DFT results

With r2SCAN+rVV10, we obtain for HBr₂ (C2/m, #12) a net moment of 0.00 μB per atom.
With r2SCAN+U, we obtain for LiCo2O4 (P2/c) a net moment of 0.00 μB per atom.
With r2SCAN+U, we obtain for Ni3TeO6 (C2) a net moment of 0.00 μB per atom.
Calculations on Sr₃Fe₂O₇ (Cmcm, #63) with DFT-r2SCAN (remark: the magnetic order is undecided) yield a net moment of 0.00 μB per atom.
With r2SCAN+rVV10, we obtain for SiH2Cl2 (Pbcn) a net moment of 0.00 μB per atom.
Calculations on BaDyFe₄O₇ (C2, #5) with r2SCAN+U (remark: 4f moments left out) yield a net moment of 0.00 μB per atom.
With DFT-r2SCAN, we obtain for GdIr2B2 (Fddd) a net moment of 1.47 μB per atom.
Calculations on Ca₂MoRu₃B₄ (P2/m, #10) with DFT-r2SCAN yield a net moment of 0.00 μB per atom.
With DFT-r2SCAN, we obtain for Ba₂LuNbO₆ (I4/m, #87) a net moment of 0.00 μB per atom.
With DFT-PBE, we obtain for YPtAl (Pnma) a net moment of 0.00 μB per atom.
Calculations on NaZnP (P4/nmm, #129) with r2SCAN+rVV10 yield a net moment of 0.00 μB per atom.
With DFT-r2SCAN, we obtain for VMoN₂ (P6₃/mmc, #194) a net moment of 0.00 μB per atom.
Calculations on La₂ScMoO₆ (R-3, #148) with DFT-r2SCAN yield a net moment of 0.00 μB per atom.
Calculations on Fr₂PdBr₂Cl₂ (Pmm2, #25) with r2SCAN+rVV10 yield a net moment of 0.00 μB per atom.
With DFT-r2SCAN, we obtain for lithium uranate (Pbam, #55) a net moment of 0.00 μB per atom.
With r2SCAN+rVV10, we obtain for LaPtAu (Ima2) a net moment of 0.00 μB per atom.